Computed values

[HSE06 on r2SCAN geometries] gallium arsenide (GaAs) (F-43m), substitutional Mn on the Ga site at the Ga-core 90° Shockley partial, Burgers vector 1/6⟨112⟩, line along ⟨110⟩, glide plane (111), core structure: glide set, with the double-period reconstruction, one defect per 16.0 Å of line (remark: the same calculation in r2SCAN missed its lab check in Si; includes the potential of a charged line, which depends on the cell): dislocation binding energy for a Fermi level 0.45 eV above the valence band maximum, positive if attractive = 0.75 eV, dislocation binding energy for a Fermi level 1.19 eV above the valence band maximum, positive if attractive = 0.19 eV
[HSE06 on r2SCAN geometries] aluminum nitride (AlN) (P63mc), substitutional Fe on the Al site at a pure-edge threading dislocation (b = a), Burgers vector 1/3⟨11-20⟩, line along [0001], glide plane (1-100), core structure: 4 ring, one defect per 10.0 Å of line (remark: the same calculation in r2SCAN missed its lab check in Si; the clean core has a lower form, which was corrected for; the core shifts or is rebuilt, so it depends on the defects' spacing): E_b to the dislocation (E_b > 0 attractive), E_F at midgap, q_core = -1, q_bulk = 0 = 1.09 eV, segregation energy to the dislocation for charge state +1, sign chosen so that positive means attraction = 1.29 eV, segregation energy to the dislocation for charge state 0, sign chosen so that positive means attraction = 0.71 eV, segregation energy to the dislocation for charge state -1, sign chosen so that positive means attraction = 1.66 eV
[RPBE] Fe (Im-3m), Cr on Fe's site at the 1/2⟨111⟩ screw dislocation, Burgers vector 1/2⟨111⟩, line along ⟨111⟩, one defect per 7.4 Å of line (remark: the same calculation in r2SCAN missed its lab check; only the best place tried, as it's hardly bound or is repelled; functionals differ widely in iron): segregation energy to the dislocation, sign chosen so that positive means attraction = -0.01 eV
[r2SCAN on PBEsol geometries] ruthenium (Ru) (P63/mmc), Cr_Ru at an edge ⟨a⟩ dislocation with a prismatic glide plane, 1/3⟨11-20⟩(1-100) slip system, line direction ξ = [0001], 1 defect per 8.5 Å of line length (remark: this method missed its lab check in other metals): segregation energy to the dislocation, sign chosen so that positive means attraction = 0.46 eV
[dielectric-dependent r2SCAN hybrid on r2SCAN geometries] silicon (Si) (Fd-3m), Fe interstitial at the Lomer dislocation, Burgers vector 1/2⟨110⟩, line along ⟨110⟩, glide plane (001), core structure: 5/7 ring, one defect per 15.4 Å of line (remark: the same calculation in r2SCAN missed its lab check; the crystal between the cell's cores is strongly sheared): segregation energy to the dislocation for charge state +1, sign chosen so that positive means attraction = 0.24 eV
[HSE06 on r2SCAN geometries] gallium nitride (GaN) (P63mc), Fe substituting for Ga at a c-type threading screw dislocation (TSD), b = [0001], line direction [0001], lowest-energy core found, one defect every 10.4 Å along the line (remark: the same calculation in r2SCAN missed its lab check in Si): E_b to the dislocation (E_b > 0 attractive), E_F at midgap, q_core = +1, q_bulk = 0 = 1.06 eV, segregation energy to the dislocation for charge state +1, sign chosen so that positive means attraction = 2.72 eV, segregation energy to the dislocation for charge state 0, sign chosen so that positive means attraction = 0.73 eV
[r2SCAN on PBEsol geometries] Al (Fm-3m), Ta on Al's site at the 1/2⟨110⟩ 60° dislocation, Burgers vector 1/2⟨110⟩, line along ⟨110⟩, glide plane (111), one defect per 8.5 Å of line (remark: this method missed its lab check; only the best place tried, as it's hardly bound or is repelled): segregation energy to the dislocation, sign chosen so that positive means attraction = -0.01 eV
[r2SCAN on PBEsol geometries] molybdenum (Mo) (Im-3m), 1/2⟨111⟩ screw dislocation with an F interstitial, dislocation with b = 1/2⟨111⟩ lying along ⟨111⟩, defect–image distance 8.1 Å along the line (remark: this method missed its lab check in other metals): segregation energy to the dislocation, sign chosen so that positive means attraction = 1.56 eV
[RPBE on PBEsol geometries] copper (Cu) (Fm-3m), substitutional Sb on the Cu site at the 1/2⟨110⟩ 60° dislocation, 1/2⟨110⟩(111) slip system, dislocation line along ⟨110⟩, one defect every 7.6 Å along the dislocation (remark: the same calculation in r2SCAN missed its lab check): segregation energy to the dislocation, sign chosen so that positive means attraction = 0.38 eV
[dielectric-dependent r2SCAN hybrid on r2SCAN geometries] SiC (F-43m), interstitial H at the Si core of the Lomer edge dislocation, Burgers vector 1/2⟨110⟩, line along ⟨110⟩, glide plane (001), core structure: 5/7 ring, one defect per 12.3 Å of line (remark: the same calculation in r2SCAN missed its lab check in Si; the crystal between the cell's cores is strongly sheared): segregation energy to the dislocation for charge state +1, sign chosen so that positive means attraction = 2.31 eV
[HSE06 on r2SCAN geometries] germanium (Ge) (Fd-3m), Ge-site Si impurity at the 90-degree Shockley partial dislocation, Burgers vector 1/6⟨112⟩, line along ⟨110⟩, glide plane (111), core structure: glide set, with the double-period reconstruction, one defect per 16.1 Å of line (remark: the same calculation in r2SCAN missed its lab check in Si; an electronic state is unsure): segregation energy to the dislocation for charge state 0, sign chosen so that positive means attraction = 0.08 eV
[RPBE on PBEsol geometries] palladium (Pd) (Fm-3m), Mg_Pd at the 1/2⟨110⟩ edge dislocation, 1/2⟨110⟩(111) slip system, dislocation line along ⟨112⟩, one defect every 9.5 Å along the dislocation (remark: the same calculation in r2SCAN missed its lab check): segregation energy to the dislocation, sign chosen so that positive means attraction = 0.08 eV
[r2SCAN on PBEsol geometries] iridium (Ir) (Fm-3m), substitutional Ge on the Ir site at the 1/2⟨110⟩ 60° dislocation, 1/2⟨110⟩(111) slip system, dislocation line along ⟨110⟩, one defect every 8.1 Å along the dislocation (remark: this method missed its lab check in other metals): segregation energy to the dislocation, sign chosen so that positive means attraction = 0.72 eV
[r2SCAN on RPBE geometries] cobalt (Co) (P63/mmc), Ti_Co at a basal <a>-type edge dislocation, b = 1/3⟨11-20⟩, ξ ∥ ⟨1-100⟩, gliding on (0001), periodic images of the defect 8.7 Å apart along the line (remark: this method missed its lab check in other metals; this method wrongly puts fcc cobalt below hcp): segregation energy to the dislocation, sign chosen so that positive means attraction = 0.32 eV
[RPBE on PBEsol geometries] tungsten (W) (Im-3m), substitutional Pd on the W site at the 1/2⟨111⟩ screw dislocation, dislocation with b = 1/2⟨111⟩ lying along ⟨111⟩, defect–image distance 8.2 Å along the line (remark: the same calculation in r2SCAN missed its lab check): segregation energy to the dislocation, sign chosen so that positive means attraction = 1.14 eV
[PBEsol] tantalum (Ta) (Im-3m), boron interstitial at an edge dislocation with Burgers vector b = 1/2⟨111⟩, 1/2⟨111⟩(110) slip system, dislocation line along ⟨112⟩, one defect every 8.0 Å along the dislocation (remark: the same calculation in r2SCAN missed its lab check): segregation energy to the dislocation, sign chosen so that positive means attraction = 1.02 eV